{"formula": "Zr3MnPd4", "sg": "P4/mmm", "xc": "LDA", "D(E) averaged from about 0.2 eV below to about 0.2 eV above EF [states/eV per atom]": 0.719}
{"formula": "CoIrAgCu", "sg": "Pmm2", "xc": "HSE12s", "remark": "doubtful: it relaxed to a cell whose proportions differ from the given one's by over 8%", "D(E) averaged from about 0.2 eV below to about 0.2 eV above EF [states/eV per atom]": 0.262, "degree of spin polarisation around EF [%]": -12.54, "highest spin magnetic moment among all atomic sites [Bohr magnetons]": 2.719}
{"formula": "La3CdO", "sg": "Pm-3m", "case": "on the lattice of La3ZnO", "xc": "MVS", "D(E) averaged from about 0.2 eV below to about 0.2 eV above EF [states/eV per atom]": 0.674}
{"formula": "TaPt2Se3Te3", "sg": "P3m1", "xc": "LAK", "D(E) averaged from about 0.2 eV below to about 0.2 eV above EF [states/eV per atom]": 0.399}
{"formula": "Ti6IrCo", "sg": "I4/mmm", "case": "+6.75% shear strain between [110] and [001]", "xc": "PBEsol", "D(E) averaged from about 0.2 eV below to about 0.2 eV above EF [states/eV per atom]": 1.224, "degree of spin polarisation around EF [%]": -0.84, "highest spin magnetic moment among all atomic sites [Bohr magnetons]": 0.651, "strain energy Es [meV/atom]": 19.32, "σ_shear [GPa]": 6.061}
{"formula": "IrGe", "sg": "P6_3/mmc", "xc": "PBEsol", "D(E) averaged from about 0.2 eV below to about 0.2 eV above EF [states/eV per atom]": 0.359, "average Fermi velocity [10⁵ m/s]": 8.349, "structural energy difference relative to the Pnma form [meV/atom]": 66.87}
{"formula": "Sr2AgTl", "sg": "P2_1/m", "xc": "HSE06", "D(E) averaged from about 0.2 eV below to about 0.2 eV above EF [states/eV per atom]": 0.563}
{"formula": "L10 AuCu", "case": "uniaxially strained by +1.6% along [110], zero transverse strain", "xc": "WC", "D(E) averaged from about 0.2 eV below to about 0.2 eV above EF [states/eV per atom]": 0.308, "strain energy Es [meV/atom]": 1.637, "tension-positive uniaxial stress [GPa]": 3.263}